Simulation summary

Crystal & Symmetry & System & Theory & Remark & DOS within ~0.2 eV of E$_F$ [states/eV per atom] \\
\hline
HfSeTa & P4/nmm, no. 129 & sheet, 1 layer & LDA & doubtful & 0.663 \\